First-principles data

When tetragonal Ca₂CoMoO₆ (space group I4/m) is calculated with r2SCAN meta-GGA, the largest spin moment on one atom is 2.650 μB. When a 2D slab of CoCl₂ (cobaltous chloride) is calculated with HSE06 hybrid DFT, the largest spin moment on one atom is 2.682 μB. We ran optB86b-vdW+U on A-gadolinium sesquioxide and found that its largest spin moment on one atom is 6.842 μB. When FeOCl (space group P2/c) (-1% uniaxial strain along [100]) is calculated with rev-vdW-DF2, the largest spin moment on one atom is 3.556 μB, the energy relative to the unstrained cell is 0.589 meV/atom and the uniaxial stress, positive in tension is -1.103 GPa. When H4CoO2Cl2 (C2/m) is measured, the ordered moment is 3.3 μB (for Co). When H4CoO2Cl2 (space group C2/m) is calculated with DFT (PBEsol), the largest spin moment on one atom is 2.518 μB. When monoclinic Rb₂Co₂Nb₄O₁₃ (space group C2/m) is calculated with PBE+U, the largest spin moment on one atom is 2.730 μB. When cubic Cr₃Fe₂B (space group P4₁32) is calculated with DFT (PBE), the largest spin moment on one atom is 1.890 μB. We ran r2SCAN meta-GGA on rhombohedral Rb₂Ni₃SnF₁₂ (space group R-3m) and found that its largest spin moment on one atom is 1.760 μB.